{"formula": "Zr4NbCN4", "sg": "R-3m", "case": "V_Zr× center (next to 6 N), 30-atom supercell, elemental reference states", "xc": "r2SCAN+SOC", "remark": "doubtful: it includes the strain energy of another functional's geometry", "energy of formation [eV]": 2.74}
{"formula": "IrNiGe2Si2", "sg": "R-3m", "case": "Al_Ge center, 1/8 substitution", "xc": "HSE06 hybrid DFT", "ΔE_sub [eV]": -0.99}